Calculated properties

CsSmSiS4 in P212121 | HSEsol, of the electrons alone, at long wavelengths | birefringence Δn: 0.201 | index of refraction (n): 2.063